Calculated properties

According to r2SCAN meta-GGA, MnInCr4S8 [F-43m] has an electric field gradient V_zz at Mn of 0.00 ×10²¹ V/m², an electric field gradient V_zz at In of 0.00 ×10²¹ V/m², an electric field gradient V_zz at Cr of -0.87 ×10²¹ V/m², a η_Q(Cr) of 0.00, an abs(C_Q) for Cr of 3.16 MHz and a highest Cr NQR frequency of 1.58 MHz.